According to r2SCAN+rVV10, a zinc-blende BP(110) slab [F-43m, #216] (16.1-Å-thick slab) has a specific surface energy of 2.3 J m-2.